Simulation summary

crystal, system, method, remark, result
amorphous HfO2 film on amorphous SiO2, O atom (bonded to 1 Si at 1.59 Å and 1 Hf at 2.10 Å with an angle of 127°; 0.6 Å into the amorphous HfO2 from the interface) in a stack, PBEsol ΔSCF on HSE06 geometries, atoms' shifts narrowly missed their lab check; one small model of the interface, "O 1s XPS peak shift towards higher binding energy from the average position inside the amorphous HfO2 0.11 eV; O 1s binding-energy shift in the initial-state approximation, referenced to the mean line inside the amorphous HfO2 layer -0.51 eV; total minus initial-state O 1s core-level shift (both relative to the mean line inside the amorphous HfO2) 0.62 eV"
amorphous Al2O3 film on amorphous InGaZnO4, "O atom (bonded to 1 H at 0.98 Å, 1 Ga at 1.88 Å and 1 Zn at 2.02 Å; bonded to the added H; 2.2 Å into the amorphous InGaZnO4 from the interface) at Si on Ga's site with added H (charge +2; 2.2 Å into the amorphous InGaZnO4 from the interface) in a stack", PBEsol ΔSCF on HSE06 geometries, atoms' shifts narrowly missed their lab check; one small model of the interface; includes a wider rearrangement of the stack, "oxygen 1s binding energy minus its average over the interior of the amorphous InGaZnO4 lacking the defect 1.61 eV; initial-state contribution to the O 1s core-level shift relative to the mean line position inside defect-free amorphous InGaZnO4 0.70 eV; final-state term in ΔE_B(O 1s), taking the interior mean of the defect-free amorphous InGaZnO4 as zero 0.91 eV"
low-density amorphous InGaZnO4 (5.24 g/cm³), "O atom (neighbours Ga at 1.87 Å (which has 4 O), Zn at 1.97 Å (3 O), In at 2.17 Å (5 O), Zn at 2.34 Å (3 O); 2.69 Å from the defect) at interstitial H (charge -1; as H on metal; nearest metals Zn at 1.6 Å, Zn at 1.8 Å, Zn at 3.3 Å, Ga at 3.4 Å and Ga at 3.7 Å)", r²SCAN ΔSCF, "not checked against measurements; a learned potential made the glass; usually not the lowest form at this charge; without the cell's charged background, about 0.2 eV higher per unit of positive charge", "O 1s chemical shift in binding energy, referenced to the average of all O sites in the defect-free film -0.41 eV"
"indium zinc oxide (amorphous, 1 In per 3 Zn)", "O atom (neighbours Zn at 1.89 Å (which has 3 O), In at 2.09 Å (4 O), In at 2.13 Å (6 O); 3.0 Å from the defect) at an O vacancy holding one H (charge -1; as H on metal; the missing O was bonded to 1 In and 3 Zn; nearest metals Zn at 2.0 Å, Zn at 2.1 Å, Zn at 2.4 Å, In at 2.5 Å and Zn at 3.1 Å)", HSE06 ΔSCF on r²SCAN geometries, "not checked against measurements; a learned potential made the glass; it may ionize in a larger cell; metals trap two of the electrons, and in HSE06 such forms are almost never as stable as charge +1; includes a lasting rearrangement of the glass; without the cell's charged background, about 0.2 eV higher per unit of positive charge", "O 1s chemical shift in binding energy, referenced to the average of all O sites in the defect-free film -0.75 eV"
a-In–Ga–Zn–O with cation ratio In:Ga:Zn = 1:3:6, "O atom (neighbours Zn at 1.88 Å (which has 3 O), Zn at 1.97 Å (4 O), Zn at 1.99 Å (4 O), In at 2.25 Å (6 O); 3.62 Å from the defect) at an O vacancy holding one H (charge -1; as H on metal; the missing O was bonded to 1 In and 2 Zn; nearest metals Zn at 1.8 Å, In at 2.1 Å, Zn at 2.8 Å, Zn at 2.8 Å and Zn at 3.0 Å)", HSE06 ΔSCF on r²SCAN geometries, "not checked against measurements; a learned potential made the glass; it may ionize in a larger cell; metals trap two of the electrons, and in HSE06 such forms are almost never as stable as charge +1; without the cell's charged background, about 0.2 eV higher per unit of positive charge", "O 1s chemical shift in binding energy, referenced to the average of all O sites in the defect-free film -0.50 eV"
amorphous Al2O3 on amorphous InGaZn4O7, O atom (bonded to 2 Al at 1.75 to 1.84 Å and 2 Zn at 2.01 to 2.12 Å; 0.1 Å into the amorphous Al2O3 from the interface) in a stack, r²SCAN ΔSCF on HSE06 geometries, atoms' shifts narrowly missed their lab check; one small model of the interface; includes this model's interface dipole, O 1s XPS peak shift towards higher binding energy from the average position inside the amorphous InGaZn4O7 0.45 eV
a-In–Ga–Zn–O with cation ratio In:Ga:Zn = 3:1:1, "O atom (of a hydroxyl; neighbours Zn at 1.99 Å (which has 4 O), In at 2.13 Å (5 O), Zn at 2.41 Å (5 O); H at 1.000 Å; 1.0 Å from the defect) at interstitial H (charge +1; as a hydroxyl; nearest metals Zn at 2.4 Å, Zn at 2.4 Å, In at 2.6 Å, Zn at 2.8 Å and Zn at 2.9 Å)", HSE06 ΔSCF on r²SCAN geometries, "a learned potential made the glass; without the cell's charged background, about 0.2 eV higher per unit of positive charge", "O 1s chemical shift in binding energy, referenced to the average of all O sites in the defect-free film 1.37 eV"
"indium zinc oxide (amorphous, 1 In per 1 Zn)", "O atom (of a hydroxyl; neighbours Zn at 2.14 Å (which has 4 O), In at 2.19 Å (5 O), In at 2.23 Å (6 O); H at 1.022 Å; 1.02 Å from the defect) at interstitial H (charge -1; as a hydroxyl; nearest metals Zn at 2.5 Å, In at 2.6 Å, In at 2.7 Å, Zn at 2.8 Å and In at 2.8 Å)", HSE06 ΔSCF on r²SCAN geometries, "a learned potential made the glass; it may ionize in a larger cell; metals trap two of the electrons, and in HSE06 such forms are almost never as stable as charge +1; includes a lasting rearrangement of the glass; without the cell's charged background, about 0.2 eV higher per unit of positive charge", "O 1s chemical shift in binding energy, referenced to the average of all O sites in the defect-free film 0.90 eV"
a-In–Ga–Zn–O with cation ratio In:Ga:Zn = 4:2:3, "O atom (neighbours Ga at 1.91 Å (which has 4 O), Zn at 2.03 Å (4 O), In at 2.11 Å (4 O), In at 2.22 Å (5 O); 2.43 Å from the defect) at an O vacancy (charge +2; the missing O was bonded to 2 In, 1 Ga and 1 Zn; nearest metals In at 2.0 Å, Zn at 2.3 Å, Ga at 2.3 Å, In at 2.7 Å and In at 3.4 Å)", LAK ΔSCF on r²SCAN geometries, "not checked against measurements; a learned potential made the glass; the structure isn't a minimum in HSE06; without the cell's charged background, about 0.2 eV higher per unit of positive charge", "O 1s chemical shift in binding energy, referenced to the average of all O sites in the defect-free film 0.77 eV"
(2×2)-O_hcp/Ru(0001) at θ_O = 0.25, "O atom (bonded to C, and to 2 Ru of the surface; accepting an H bond from O) of intact adsorbed hexafluoroacetylacetone (enol), at a coverage of 0.99/nm²", RPBE ΔSCF on r²SCAN+rVV10 geometries, not checked against measurements, "core-level O 1s binding-energy shift (relative to O bonded to C in gaseous Hhfac, after adding the adsorbate-free surface's work function) -2.80 eV"
a-In–Ga–Zn–O with cation ratio In:Ga:Zn = 2:1:1, "O atom (neighbours Ga at 1.84 Å (which has 4 O), Zn at 2.01 Å (4 O), In at 2.10 Å (5 O); 2.46 Å from the defect) at an O vacancy (charge +2; the missing O was bonded to 2 In and 1 Zn; nearest metals In at 2.2 Å, Zn at 2.4 Å, In at 2.4 Å, In at 3.1 Å and Zn at 3.2 Å)", HSE06 ΔSCF on r²SCAN geometries, "not checked against measurements; a learned potential made the glass; without the cell's charged background, about 0.2 eV higher per unit of positive charge", "O 1s chemical shift in binding energy, referenced to the average of all O sites in the defect-free film 0.23 eV"
a-In–Ga–Zn–O with cation ratio In:Ga:Zn = 1:1:2, "O atom (neighbours In at 2.03 Å (which has 4 O), Zn at 2.13 Å (4 O), Zn at 2.13 Å (4 O), In at 2.44 Å (6 O); 2.6 Å from the defect) at an O vacancy holding one H (charge +1; as H on metal; the missing O was bonded to 3 In and 1 Zn; nearest metals Zn at 1.9 Å, In at 2.2 Å, In at 2.3 Å, In at 2.7 Å and Zn at 3.6 Å)", HSE06 ΔSCF on r²SCAN geometries, "not checked against measurements; a learned potential made the glass; includes a lasting rearrangement of the glass; without the cell's charged background, about 0.2 eV higher per unit of positive charge", "O 1s chemical shift in binding energy, referenced to the average of all O sites in the defect-free film 0.30 eV"
SiO2-on-silicon system with (001) substrate orientation, O atom (bonded to 2 Si at 1.62 to 1.64 Å with an angle of 118°; 2.7 Å from the defect's centre; 4.8 Å into the amorphous SiO2 from the interface) at an O vacancy (charge 0; 3.1 Å into the amorphous SiO2 from the interface) in a stack, HSE06 ΔSCF, atoms' shifts narrowly missed their lab check; one small model of the interface, O 1s chemical shift relative to the same atom in the absence of the defect -0.37 eV
Al2O3 on InAs(001) with In termination, O atom (bonded to 3 Al at 1.81 to 1.92 Å; 5.3 Å into the amorphous Al2O3 from the interface) in a stack, r²SCAN ΔSCF on HSE06 geometries, atoms' shifts narrowly missed their lab check; one small model of the interface, O 1s XPS peak shift towards higher binding energy from the average position inside the amorphous Al2O3 0.00 eV
HfO2/SiO2 gate stack on Si(001), O atom (bonded to 3 Hf at 1.97 to 2.27 Å; 3.6 Å into the amorphous HfO2 from the SiO2/HfO2 interface nearest the channel's lower face) in a stack, r²SCAN ΔSCF on HSE06 geometries, atoms' shifts narrowly missed their lab check; one small model of the interface; a final state kept from drawing electrons into an empty level; includes this model's interface dipole, O 1s binding energy minus its mean inside the amorphous SiO2 on the top side of the channel -1.38 eV
"bare CoSi2(111), ending in a Si-Co-Si trilayer", "O atom (bonded to H and C; donating an H bond to O) of intact adsorbed acetylacetone (enol), coverage 0.91 per nm²", PBEsol ΔSCF on r²SCAN+rVV10 geometries, not checked against measurements, "core-level O 1s binding-energy shift (relative to O bonded to H and C in gaseous Hacac, after adding the adsorbate-free surface's work function) -0.61 eV"